DFT results

* cyclo[CH2CH2CH2CHCH2CH2CHCH] adsorbed on Si-terminated PtSi(011) (axes b < a < c): rev-vdW-DF2 net Bader charge on the adsorbate -1.22 e, work function change on adsorption (one adsorbate per 1.58 nm²) -0.50 eV, highest harmonic wavenumber of the adsorbate 2990 cm-1
* amorphous Ga-Zn mixed oxide with a molar Ga-to-Zn ratio of 2:1, O atom (neighbours Zn at 1.95 Å (which has 4 O), Zn at 2.03 Å (4 O), Zn at 2.04 Å (3 O), Zn at 2.19 Å (5 O); 2.46 Å from the defect) with the most spin in its sphere at interstitial H (charge 0; as H on metal; nearest metals Zn at 1.7 Å, Zn at 1.8 Å, Zn at 2.1 Å, Ga at 3.3 Å and Ga at 3.5 Å): r²SCAN (remark: a learned potential made the glass; this form is never the stable one in HSE06) net s spin on the atom (in its PAW sphere) 0.004 electrons, net p spin on the atom (in its PAW sphere) 0.229 electrons
* B-tantalum pentoxide, substitutional K impurity at the Ta site: DD-RSH-CAM (remark: this charge state isn't settled) distance from the K atom to its nearest neighbour, O (charge -4) 2.30 Å, displacement of the K atom from the lattice site (charge -4) 0.11 Å
* isolated neutral He–Os atom pair, lowest-energy state found, classical scattering from the repulsive branch, as a function of c.m. collision energy: scalar-relativistic ωB97M-V (remark: not checked against measurements) momentum-transfer cross section (at 100 eV) 1.69 Å², momentum-transfer cross section (at 300 eV) 0.905 Å², momentum-transfer cross section (at 1000 eV) 0.395 Å², momentum-transfer cross section (at 3000 eV) 0.159 Å²